At the r²SCAN+rVV10 level, NaAgMgSnO4 (space group P21/c) shows a ΔEf of -1.91 eV atom⁻¹.

At the HSE level, Cs2NaLaH6 (space group Fm-3m) shows a ΔEf of -0.26 eV atom⁻¹.

According to r²SCAN+rVV10, Tl3BiO3 (space group P-1) has a ΔEf of -0.86 eV atom⁻¹.

According to r²SCAN, BaCo2P2 (space group I4/mmm) has a ΔEf of -0.86 eV atom⁻¹.

According to r²SCAN+U, V2Si4O13 (space group C2) has a ΔEf of -2.76 eV atom⁻¹.

At the HSE level, CsTlMgSnO4 (space group R3) shows a ΔEf of -1.63 eV atom⁻¹.

According to r²SCAN+rVV10, BaScON (space group Pmmn) has a ΔEf of -2.47 eV atom⁻¹.

According to r²SCAN+rVV10, MgB2C2 (space group Cmce) has a ΔEf of -0.23 eV atom⁻¹.